{"compound": "monoclinic HfO2", "space_group": "P21/c", "system": "N on O's site next to Sn on Hf's site, charge +2, spin 1/2, on the O site with 3 Hf at a mean 2.08 Å, about C1 symmetry, nucleus: Hf with 6 O at 2.05 to 2.23 Å and 1 N at 2.24 Å, 2.24 Å from the atom with the most spin", "method": "DD-PBE0 on HSE06 geometries", "net spin on the atom (in its Voronoi cell) [electrons]": -0.004}